Calculated properties

0.25 ML O(fcc)/Ir(111)-(2×2), surface Ir atom (bonded to 9 Ir, and to C of the adsorbate; 1.2 Å below the adsorbate-free surface's top heavy atom) beside the adsorbed product of the step RuCp2 → Ru(C5H5)* + C5H5*, coverage 0.98 × 10¹⁴ cm⁻² | PBEsol ΔSCF on r2SCAN+rVV10 geometries (remark: its lab check passed, but had no case like this; the product may have lower forms) | Ir 4f7/2 core-level binding energy (CLBE, Fermi-level reference, aligned to one measured peak): 60.57 eV | Ir 4f7/2 BE shift from the substrate signal: -0.24 eV